DFT results

| Compound | Case | Theory | Remark | Result |
|---|---|---|---|---|
| thermal atomic layer deposition of TiSi2 from Ti(C6H6)2 and then SiH3Cl on the silicon-terminated C54-TiSi2(111) surface | doses: 10 Pa for 2 s then 100 Pa for 10 s, with 5 s purges | a mean-field microkinetic model on r²SCAN+rVV10//rev-vdW-DF2 (worse than guessing on published processes) | this model missed its lab check; the model has no sink for the precursor's carbon, so any that stays limits growth; saturation is unsure, as dense layers rebuild the surface; no growth of TiSi2, with solid SiC favoured; that may be false, as this functional puts deposition too far uphill; not yet steady | net Si growth per cycle (200 °C) 0.023 atoms/nm²; net Ti growth per cycle (200 °C) 0.012 atoms/nm² |
| thermal AB-cycle ALD of TaSi2 (A = Ta(CH3O)5, B = Si2H6) on Si-terminated TaSi2(10-12) | doses: 10 Pa for 2 s then 100 Pa for 10 s, with 5 s purges | a mean-field microkinetic model on r²SCAN+rVV10//rev-vdW-DF2 (worse than guessing on published processes) | this model missed its lab check; growth from the precursor alone may be false; the model has no sink for the precursor's carbon, so any that stays limits growth; saturation is unsure, as dense layers rebuild the surface; no growth of TaSi2, with solid SiC favoured; that may be false, as this functional puts deposition too far uphill | net Si growth per cycle (100 °C) 0.00 atoms/nm²; net Ta growth per cycle (100 °C) 0.00 atoms/nm²; net Si growth per cycle (200 °C) 0.00 atoms/nm²; net Ta growth per cycle (200 °C) 0.00 atoms/nm²; net Si growth per cycle (300 °C) 0.00 atoms/nm²; net Ta growth per cycle (300 °C) 0.00 atoms/nm² |
| thermal ALD process for WSi2 with WCl6 as the first precursor and SiH2I2 as the second reactant on Si-terminated tetragonal WSi2(112) | doses: 10 Pa for 2 s then 100 Pa for 10 s, with 5 s purges | a mean-field microkinetic model on RPBE//rev-vdW-DF2 (worse than guessing on published processes) | this model missed its lab check; some by-products' volatility is assumed; saturation is unsure, as dense layers rebuild the surface; no growth of WSi2; that may be false, as this functional puts deposition too far uphill | net Si growth per cycle (200 °C) 0.00 atoms/nm²; net W growth per cycle (200 °C) 0.00 atoms/nm² |